Simulation summary

DFT (r2SCAN) run on glassy Si2N2O, point defect Sb_{Si}, site-mean value, ε_F = 0 at VBM, reference phases: antimony (rhombohedral) and elemental silicon (remark: the same calculation in HSE06 failed its lab check in oxides; a learned potential made the glass) finished: formation energy (charge +1) = 4.72 eV, formation energy (charge 0) = 5.35 eV, formation energy (charge -1) = 6.45 eV
DFT (r2SCAN) run on glassy Hf2Si2N2O5, point defect H_{O}, site-averaged, E_F at the VBM, chemical potentials referenced to molecular H2 and O2 (remark: the same calculation in HSE06 failed its lab check in oxides; a learned potential made the glass) finished: formation energy (charge +1) = 3.12 eV, formation energy (charge 0) = 6.04 eV, formation energy (charge -1) = 8.08 eV
DFT (r2SCAN) run on glassy Al2SiO5, point defect O_{i}, site-averaged, electron reservoir at the VBM and atomic reservoir of O2 molecules (remark: the same calculation in HSE06 failed its lab check; a learned potential made the glass) finished: formation energy (charge +1) = 0.79 eV, formation energy (charge 0) = 0.95 eV, formation energy (charge -1) = 2.34 eV, formation energy (charge -2) = 3.55 eV
DFT (r2SCAN) run on glassy ZnSnO3, point defect Vac_{Sn}, mean over sites, Fermi level at the valence band's top, against grey Sn (remark: the same calculation in HSE06 failed its lab check; a learned potential made the glass) finished: formation energy (charge -2) = 8.77 eV, formation energy (charge -3) = 9.70 eV, formation energy (charge -4) = 10.52 eV
DFT (r2SCAN) run on glassy In2O3, point defect Hf_{In}, averaged over sites, E_F − E_v = 0, μ(Hf) = E(hcp Hf) and μ(In) = E(tetragonal In) per atom (remark: the same calculation in HSE06 failed its lab check; a learned potential made the glass) finished: formation energy (charge +1) = -7.04 eV
DFT (r2SCAN) run on glassy Si4N2O5, point defect Vac_{N}, site-averaged, electron reservoir at the VBM and atomic reservoir of N2 molecules (remark: the same calculation in HSE06 failed its lab check in oxides; a learned potential made the glass; a lower structure may be missing) finished: formation energy (charge +2) = 2.30 eV, formation energy (charge +1) = 1.71 eV, formation energy (charge 0) = 3.70 eV, formation energy (charge -1) = 6.32 eV
hybrid DFT (HSE06) run on glassy Al3NO3, point defect N_{i}, site-averaged, electron reservoir at the VBM and atomic reservoir of N2 molecules (remark: this method failed its lab check in oxides; a learned potential made the glass) finished: formation energy (charge +1) = 1.54 eV, formation energy (charge 0) = 3.22 eV, formation energy (charge -1) = 5.53 eV, formation energy (charge -2) = 8.86 eV, formation energy (charge -3) = 11.57 eV
DFT (r2SCAN) run on glassy AlN, point defect As_{Al}, averaged over sites, E_F = E_VBM, chemical potentials from black As and fcc Al metal (remark: the same calculation in HSE06 failed its lab check in oxides; a learned potential made the glass) finished: formation energy (charge +2) = 2.85 eV, formation energy (charge +1) = 3.79 eV, formation energy (charge 0) = 4.55 eV, formation energy (charge -1) = 7.24 eV
hybrid DFT (HSE06) run on amorphous TeO2, N on O's site, mean over sites, Fermi level at the valence band's top, against N2 molecules and O2 molecules (remark: this method failed its lab check; a learned potential made the glass) finished: formation energy (charge +1) = 2.45 eV, formation energy (charge 0) = 4.52 eV, formation energy (charge -1) = 5.55 eV
hybrid DFT (HSE06) run on glassy La2Hf2O7, point defect F_{i}, site-averaged, electron reservoir at the VBM and atomic reservoir of F2 molecules (remark: this method failed its lab check; a learned potential made the glass) finished: formation energy (charge 0) = -1.98 eV, formation energy (charge -1) = -1.05 eV
DFT (r2SCAN) run on glassy LaAlO3, point defect As_{O}, averaged across sites, E_F - E_VBM = 0 eV, reservoirs: black arsenic and O2 molecules (remark: the same calculation in HSE06 failed its lab check; a learned potential made the glass) finished: formation energy (charge +1) = 3.57 eV, formation energy (charge 0) = 5.96 eV, formation energy (charge -1) = 8.10 eV
DFT (r2SCAN) run on glassy Ta2O5, point defect Al_{i}, E_F = 0 at the VBM, Al reference state: fcc crystal, averaged over sites (remark: the same calculation in HSE06 failed its lab check; a learned potential made the glass) finished: formation energy (charge +3) = -10.20 eV, formation energy (charge +2) = -6.76 eV, formation energy (charge +1) = -3.46 eV